First-principles data

PBE0-D3(BJ)//ωB97X-D3(BJ) gives the reaction Mg(CF3)Cl(g) + e⁻ → Mg(CF3)⁺(g) + Cl⁻(g) + e⁻ (remark: not checked against measurements) a thermochemical threshold at 0 K of 8.64 eV.

r²SCAN-D4//ωB97X-D3(BJ) predicts that the gas-phase dissociative electron attachment e⁻ + AlPhCl2 → AlPhCl⁻ + Cl (remark: not checked against measurements) has a thermochemical threshold at 0 K of 3.49 eV.

ωB97M-V//ωB97X-D3(BJ) gives the gas-phase dissociative ionization e⁻ + AlH2F → AlH2 + F⁺ + 2 e⁻ (remark: not checked against measurements) a thermochemical threshold at 0 K of 24.26 eV.

r²SCAN-D4//ωB97X-D3(BJ) predicts that the reaction ZrO(OH)(g) + e⁻ → Zr(OH)⁺(g) + O⁻(g) + e⁻ (remark: not checked against measurements) has a thermochemical threshold at 0 K of 12.45 eV.